Calculated properties

vacuum-separated ZrO2 (110) slab containing 6 cation planes and constructed from the tetragonal structure (space group P42/nmc), indexed with a = 3.6 Å, b = 3.6 Å, c = 5.2 Å, 2 × (O → 2 F) per 26 Å² surface cell on each side
functional: r2SCAN+rVV10
remark: not checked against measurements; it may have no barrier to the lower form; only metastable
CN_eff (cation layer 1 from the higher-E_vac side): 6.8
CN_eff (cation layer 2 from the higher-E_vac side): 6.5
CN_eff (cation layer 3 from the higher-E_vac side): 6.7
CN_eff (cation layer 4 from the higher-E_vac side): 6.4
CN_eff (cation layer 5 from the higher-E_vac side): 6.6
CN_eff (cation layer 6 from the higher-E_vac side): 6.9